Crystal & Case & Functional & Remark & Result \\
\hline
Hf–O bond-breaking reaction between OH⁻ and HfF3-OSi(OH)3 (hafnium silicate in the cluster approximation) under aqueous conditions & 3 extra explicit H2O, [etchant] = 1 M, hydrolysis pathway & ωB97M-V/SMD//B3LYP-D4 & this method missed its lab check; includes the metal's uptake of water; the metal may hold too few waters; forms with a further bridge, which can be much lower, were left out & ΔEel(separated reactants → reactant complex) -229.3 kJ mol⁻¹; electronic energy of the exit-channel complex relative to the separated-reactant asymptote -207.0 kJ mol⁻¹ \\
Mn grain boundary diffusion along the Σ9 (221)[1-10] symmetric tilt boundary in fcc Cu & - & r²SCAN & this method missed its lab check & Q along [1-10] (formation + migration) 0.92 eV; Q along [11-4] (formation + migration) 1.19 eV \\
gas-phase ion-pair formation e⁻ + TaMeCl4 → TaMeCl3⁺ + Cl⁻ + e⁻ & - & B2GP-PLYP-D3(BJ)//ωB97X-D3(BJ) & not checked against measurements & minimum energy thermochemically required for the reaction at 0 K 7.14 eV \\
one Na atom on free-standing graphene with a six-atom hole (one ring) whose 6 rim atoms are replaced by N & - & r2SCAN+rVV10 & not checked against measurements; the atom falls into the opening, which then holds it; leaving the opening costs more & energy barrier for passing through the monolayer from the landing site 0.00 eV \\
amorphous In-Ga oxide (In:Ga = 3:1) & Ga atom (bonded to 4 O; 2.66 Å from the defect) at an O vacancy holding one H (charge +1; as H on metal; the missing O was bonded to 1 In and 2 Ga; nearest metals Ga at 1.7 Å, In at 2.2 Å, Ga at 2.4 Å, Ga at 2.7 Å and Ga at 3.5 Å) & r²SCAN & such values missed their lab check; a learned potential made the glass & C_Q(⁷¹Ga) -8.7 MHz; η (EFG) 0.71 \\
gaseous InClBr2⁺ & doublet, cation of: dibromochloroindium & ωB97X-D3(BJ) & - & Hirshfeld charge of the indium atom 0.79 e; Hirshfeld charge of the chlorine atom -0.06 e; partial charge per Br atom (Hirshfeld) 0.14 e; In Hirshfeld spin population 0.01; Cl Hirshfeld spin population 0.00; Hirshfeld spin population on each Br atom 0.49 \\
wurtzite AlN with B on 25% of the cation sites & stress-free, one quasi-random Al36B12N48 cell & HSE06 & the same calculation in r2SCAN+rVV10 missed its lab check & ε∞ perpendicular to c 4.31; electronic contribution-only relative permittivity ε∞,33, 3 ∥ c 4.48 \\
GaN in the B4 (wurtzite) structure & (0001)-oriented film, +2% biaxial strain & r²SCAN & the same calculation in HSE06 missed its lab check & calculated VBM–CBM gap 2.11 eV \\
TMA on Si(111) whose top Si atoms each carry one Cl & coverage 0.87 per nm², reacted: split into AlC2H6Cl (with Cl from the surface, unbound) and CH3 (on Si), 1 Al-C bond opened & ωB97M-V//r2SCAN+rVV10 & not checked against measurements; counts from the monomer, though the vapour can be largely dimers; other products may be lower & reactive adsorption energy from the gas (negative if exothermic) -1.52 eV \\
baddeleyite (zirconium(IV) oxide) & missing O atom, 3-coordinate O site, mean O–Zr bond length 2.09 Å, spin-only moments 1 μB (charge +1) and 0 μB (charge 0), charge 0 in a higher-lying local minimum & HISS & such values missed their lab check & E_rel (q = +1, from the q = 0 geometry) 1.01 eV; S (q = +1, from the q = 0 geometry) 25; effective phonon energy ħΩ in charge state +1, along the +1/0 configuration coordinate 34 meV; E_rel (q = 0, from the q = +1 geometry) 0.93 eV; S (q = 0, from the q = +1 geometry) 24; effective phonon energy ħΩ in charge state 0, along the +1/0 configuration coordinate 32 meV \\
a-InGaZnO (In:Ga:Zn = 1:3:2) & O atom (bonded to 2 In and 1 Ga; to 3 In and 1 Ga without the defect; 3.88 Å from the defect) at interstitial H (charge -1; as a hydroxyl; nearest metals Zn at 2.4 Å, Zn at 2.5 Å, Ga at 2.5 Å, Zn at 2.8 Å and In at 3.1 Å) & r²SCAN & not checked against measurements; a learned potential made the glass; metals trap two of the electrons, and in HSE06 such forms are almost never as stable as charge +1; includes a lasting rearrangement of the glass; without the cell's charged background, about 0.2 eV higher per unit of positive charge; with the core hole its sign may differ & O 1s binding energy shift in the initial-state approximation, relative to the O mean in the pristine film 0.08 eV; O 1s BE shift (initial state only, same atom, defective minus pristine) -0.12 eV \\
gas-phase reaction BMe2(NEt2) → BMe2(NHEt) + C2H4 & - & CCSD(T)//PBE0-D3(BJ) & not checked against measurements & ΔH‡_298K for a single step 347.1 kJ mol⁻¹ \\